DFT results

Crystal	Symmetry	Case	Method	Remark	WF [eV]
Co2Sc2Zn	Immm, No. 71	(100)-oriented surface, 9.8 Å film	PBEsol	-	3.92
Mn2FeGa	-	(110) film, about 8 Å thick, with Al for the outermost Ga	r2SCAN	doubtful	4.72
AuLa	Pnma, No. 62	(001)-oriented surface, 5.9 Å film	PBEsol	-	2.74
AuIn2Pd8	Immm, No. 71	(010)-oriented surface, 10.6 Å film	r2SCAN	-	4.91